Calculated properties

At the B2GP-PLYP-D3(BJ)//ωB97X-D3(BJ) level, the gas-phase dissociative ionization e⁻ + EtCp → C5H4⁺ (SMILES [C]1C=CC=C1) + C2H5 + 2 e⁻ (parent molecule: ethylcyclopentadienyl radical) (remark: not checked against measurements) shows a thermochemical threshold energy at 0 K of 12.81 eV.
At the HSE06 ΔSCF on r²SCAN+rVV10 geometries level, a surface N atom (bonded to 3 Si; 3.7 Å below the adsorbate-free surface's top heavy atom) beside intact adsorbed ZrCp(NMe2)3 on amorphous Si$_{3}$N$_{4}$ bearing 4.3 NH$_{2}$ groups and 4.3 NH groups per square nanometer (θ = 0.86 nm⁻²) (remark: its lab check passed, but had no case like this; one small patch, and a learned potential made the glass; the surface is metastable, as it has a lower form; partly dissociated, with a bond stretched by over 18%; a bond of the surface opens) shows a core-level N 1s binding energy (from the vacuum level of the adsorbate-free surface, calibrated to one measured line) of 401.30 eV and a core-level N 1s binding-energy shift (relative to the substrate's own line) of 0.23 eV.